First-principles data

According to r²SCAN, CaP2N4 (Cc) (at 600 K) has a lattice thermal conductivity of 3.9 W/mK, a κ_L (isotopically pure) of 3.9 W/mK, a lattice thermal conductivity of a polycrystal with 100 nm grains of 3.4 W/mK, a thermal diffusivity α (lattice only) of 1.3 mm²/s, a volumetric specific heat at constant volume of 2.98 MJ/(m³ K) and an anharmonic phonon linewidth as a percentage of phonon frequency (weighted by heat capacity) of 2.4.